Simulation summary

We ran harmonic transition-state theory on r2SCAN+rVV10//rev-vdW-DF2 on the elementary step SiI4* → SiI3* + I* at the Ni/Si-terminated (111) surface of NiSi (remark: the same calculation in rev-vdW-DF2 missed its lab check on barriers; the saddle is mainly another motion than the bond's breaking) and found that its log10(k_f/s⁻¹) at 200 °C is 11.9, its log10(k_f/s⁻¹) at 300 °C is 12.0, its log10(k_f/s⁻¹) at 400 °C is 12.1, its log10(k_rev/s⁻¹) at 300 °C, per site at unit coverages is -6.5 and its log10 γ at 300 °C, γ = reaction probability per gas-surface collision is 0.0.

When scission of SiCl3CH2CHCH2* into SiCl2CH2CHCH2* and Cl* on the (011) face of PtSi terminated by Si (axes b < a < c) is calculated with harmonic transition-state theory on RPBE//rev-vdW-DF2, the log10(k_f/s⁻¹) at 200 °C is 1.0, the log10(k_f/s⁻¹) at 300 °C is 3.1, the log10(k_f/s⁻¹) at 400 °C is 4.5, the log10(k_rev/s⁻¹) at 300 °C, per site at unit coverages is -2.5 and the log10 γ at 300 °C, γ = reaction probability per gas-surface collision is -10.4.

When the reaction CH3* → CH2* + H* on Cu(111) is calculated with harmonic transition-state theory on rev-vdW-DF2 (remark: this method missed its lab check on barriers), the log10(k_f/s⁻¹) at 200 °C is -0.8, the log10(k_f/s⁻¹) at 300 °C is 1.5, the log10(k_f/s⁻¹) at 400 °C is 3.2 and the log10(k_rev/s⁻¹) at 300 °C, per site at unit coverages is 7.4.

When the decomposition of adsorbed Al(CH3CH(CH2)CH3)3Br to adsorbed Al(CH3CH(CH2)CH3)2Br and adsorbed CH3CH(CH2)CH3 on Al3Ta(110) with Al termination is calculated with harmonic transition-state theory on optB88-vdW//rev-vdW-DF2 (remark: the same calculation in rev-vdW-DF2 missed its lab check on barriers; only an estimate, as no saddle converged), the log10(k_f/s⁻¹) at 200 °C is 7.6, the log10(k_f/s⁻¹) at 300 °C is 8.5, the log10(k_f/s⁻¹) at 400 °C is 9.1 and the log10(k_rev/s⁻¹) at 300 °C, per site at unit coverages is 5.4.

We ran harmonic transition-state theory on r2SCAN+rVV10//rev-vdW-DF2 on splitting of chemisorbed SiCl2N(CH3)2 into adsorbed SiClN(CH3)2 and a chlorine adatom on Si-terminated NbSi2(10-12) (remark: the same calculation in rev-vdW-DF2 missed its lab check on barriers) and found that its log10(k_f/s⁻¹) at 200 °C is 6.8, its log10(k_f/s⁻¹) at 300 °C is 7.9, its log10(k_f/s⁻¹) at 400 °C is 8.6 and its log10(k_rev/s⁻¹) at 300 °C, per site at unit coverages is 4.9.

We ran harmonic transition-state theory on optB88-vdW//rev-vdW-DF2 on H transfer from adsorbed Cp to the Hf/N-terminated HfN(100) surface to form cyclo[CCHCHCHCH]* and H* (remark: the same calculation in rev-vdW-DF2 missed its lab check on barriers; the program warned about an electronic state) and found that its log10(k_f/s⁻¹) at 200 °C is -3.1, its log10(k_f/s⁻¹) at 300 °C is -0.5, its log10(k_f/s⁻¹) at 400 °C is 1.4 and its log10(k_rev/s⁻¹) at 300 °C, per site at unit coverages is 0.7.

We ran harmonic transition-state theory on r2SCAN+rVV10//rev-vdW-DF2 on the reaction CNH* → NH* + C* on Co(0001) (remark: the same calculation in rev-vdW-DF2 missed its lab check on barriers) and found that its log10(k_f/s⁻¹) at 200 °C is -2.0, its log10(k_f/s⁻¹) at 300 °C is 0.4, its log10(k_f/s⁻¹) at 400 °C is 2.0 and its log10(k_rev/s⁻¹) at 300 °C, per site at unit coverages is 3.1.

When CHCHCHCO(ads) → CCHCHCO(ads) + H(ads) on the Ru(0001) surface is calculated with harmonic transition-state theory on RPBE//rev-vdW-DF2, the log10(k_f/s⁻¹) at 200 °C is 11.2, the log10(k_f/s⁻¹) at 300 °C is 11.6, the log10(k_f/s⁻¹) at 400 °C is 11.9 and the log10(k_rev/s⁻¹) at 300 °C, per site at unit coverages is 7.9.